{"compound": "one Pb atom on free-standing monolayer 1H-MoTe2 with O in place of one Te of the upper face", "method": "RPBE on r2SCAN+rVV10 geometries", "remark": "the same calculation in r2SCAN+rVV10 missed its lab check", "−ΔE_ads at the most stable site, relative to the free atom [eV]": 0.55, "ΔE_min (ref. adatom on pristine sheet) [eV]": 0.10}
{"compound": "iridium (Ir)", "space_group": "Fm-3m", "system": "complex of substitutional Cu_Ir with off-centre O_Ir, 108-site supercell, pair separation 2.89 Å, lattice-site separation 2.72 Å, 1 common host neighbor, O coordinated by 3 Ir", "method": "RPBE on rescaled r2SCAN geometries", "remark": "the same calculation in r2SCAN missed its lab check on indium's pairs in Cu and Ag; may include binding to the vacancy beside O", "binding energy (positive for attraction) [eV]": 0.131}
{"compound": "nickel monosilicide (NiSi)", "space_group": "Pnma", "system": "complex of substitutional Pt_Ni with off-centre N_Ni, MnP-type structure, 96-site supercell, pair separation 3.27 Å, ideal site separation 2.69 Å, 1 shared host neighbour(s), N coordinated by 3 Si and 1 Ni", "method": "PBEsol on rescaled r2SCAN geometries", "remark": "not checked against measurements; may include binding to the vacancy beside N", "binding energy (positive for attraction) [eV]": -0.100}
{"compound": "one Nb atom on suspended graphene with a V2 defect whose 4 dangling-bond atoms are exchanged alternately for N and O", "method": "RPBE on r2SCAN+rVV10 geometries", "remark": "the same calculation in r2SCAN+rVV10 missed its lab check", "−ΔE_ads at the most stable site, relative to the free atom [eV]": 5.73, "energy of the transition state for crossing the sheet, with the free atom as zero [eV]": -2.79, "ΔE_min (ref. adatom on pristine sheet) [eV]": -5.01, "transition-state energy for passing through the sheet, relative to an adatom on the pristine sheet [eV]": -2.06}
{"compound": "one Se atom on suspended graphene containing a double vacancy with its 4 rim C atoms replaced by N", "method": "HSE06-D3(BJ) on r2SCAN+rVV10 geometries", "remark": "barely checked against measurements", "energy required to remove the atom from its most stable site to the free-atom state [eV]": 1.19}
{"compound": "metallic rhodium (Rh)", "space_group": "Fm-3m", "system": "Cu_Rh + C_i defect complex, 108 atoms in the defect-free supercell", "method": "RPBE on rescaled r2SCAN geometries", "remark": "not checked against measurements", "maximum binding energy among the configurations examined (attraction positive) [eV]": 0.141}
{"compound": "one Cs atom on free-standing monolayer 1H-WSe2 with two neighbouring empty Se columns", "method": "HSE06+rVV10 on r2SCAN+rVV10 geometries", "remark": "the same calculation in r2SCAN+rVV10 missed its lab check", "−ΔE_ads at the most stable site, relative to the free atom [eV]": 3.07, "energy of the transition state for crossing the sheet, with the free atom as zero [eV]": -0.19, "ΔE_min (ref. adatom on pristine sheet) [eV]": -1.66, "transition-state energy for passing through the sheet, relative to an adatom on the pristine sheet [eV]": 1.23}
{"compound": "one Pb atom on free-standing monolayer 1T-HfSe2 with two Se vacancies, one in each face and as close as they can be", "method": "r2SCAN+rVV10", "remark": "this method missed its lab check; the empty opening is metastable", "−ΔE_ads at the most stable site, relative to the free atom [eV]": 2.83, "energy at the most stable site relative to bulk Pb [eV]": 0.27, "ΔE_min (ref. adatom on pristine sheet) [eV]": -0.98}
{"compound": "one Cd atom on suspended single-layer 1T-PtSe2 with a closest-spaced pair of V_Se, one per face", "method": "r2SCAN+rVV10", "remark": "this method missed its lab check", "−ΔE_ads at the most stable site, relative to the free atom [eV]": 1.81, "energy of the transition state for crossing the sheet, with the free atom as zero [eV]": -0.84, "energy at the most stable site relative to bulk Cd [eV]": -0.49, "relative energy of the pass-through transition state (zero: Cd atom in its bulk) [eV]": 0.49, "ΔE_min (ref. adatom on pristine sheet) [eV]": -1.52, "transition-state energy for passing through the sheet, relative to an adatom on the pristine sheet [eV]": -0.55}
{"compound": "copper (Cu)", "space_group": "Fm-3m", "system": "Rh_Cu + H_i defect complex, 108 atoms in the defect-free supercell", "method": "r²SCAN", "remark": "not checked against measurements", "maximum binding energy among the configurations examined (attraction positive) [eV]": 0.213}
{"compound": "single B atom on free-standing monolayer 1H-WS2 with two S vacancies, one per face, as close together as possible", "method": "RPBE-D3(0) on r2SCAN+rVV10 geometries", "remark": "barely checked against measurements", "energy required to remove the atom from its most stable site to the free-atom state [eV]": 5.11, "relative stability vs an adatom on the pristine sheet at the deepest site (negative = more stable) [eV]": -3.08}
{"compound": "molybdenum (Mo)", "space_group": "Im-3m", "system": "Ru_Mo + H_i defect complex, cell with 108 lattice sites, defect–defect distance 3.61 Å, 1 bridging host atom, H 4-fold coordinated to Mo", "method": "r²SCAN", "remark": "not checked against measurements", "binding energy (positive for attraction) [eV]": -0.001}
{"compound": "one Sc atom on defect-free freestanding single-layer GaSe", "method": "HSE06+rVV10 on r2SCAN+rVV10 geometries", "remark": "the same calculation in r2SCAN+rVV10 missed its lab check; may not be converged; a lower state that displaces an atom of the sheet isn't counted", "−ΔE_ads at the most stable site, relative to the free atom [eV]": 2.19}
{"compound": "CuAl2", "space_group": "I4/mcm", "system": "O-S pair (interstitial O and interstitial S), θ phase structure, 96-site supercell, 4.91 Å apart, sharing no host neighbours, O beside 4 Al, S beside 4 Al", "method": "RPBE on rescaled r2SCAN geometries", "remark": "not checked against measurements; the lone S has another site of nearly the same energy", "binding energy (positive for attraction) [eV]": -0.021}
{"compound": "one C atom on free-standing graphene with a single C vacancy whose 3 rim atoms are replaced by N", "method": "RPBE-D3(0) on r2SCAN+rVV10 geometries", "remark": "barely checked against measurements", "energy required to remove the atom from its most stable site to the free-atom state [eV]": 7.13, "relative stability vs an adatom on the pristine sheet at the deepest site (negative = more stable) [eV]": -6.00}
{"compound": "cobalt metal (Co)", "space_group": "Fm-3m", "system": "C_i-N_i defect pair, 108 atoms in the defect-free supercell", "method": "r²SCAN", "remark": "not checked against measurements; r2SCAN overstates cobalt's moment", "maximum binding energy among the configurations examined (attraction positive) [eV]": 0.205}